Ti4Ta5W4Al3 (Fm-3m) was studied in DFT (PBEsol), where its ρ equals 12.18 g/cm^3, its energy above the convex hull of competing phases equals 101 meV atom⁻¹ and its N(EF) equals 0.76 per eV per atom.
Within DFT (r2SCAN), Ag3CdO4 (Pm-3n) is found to have an elastic shear modulus of 15 GPa and a modulus of elasticity in tension of 43 GPa.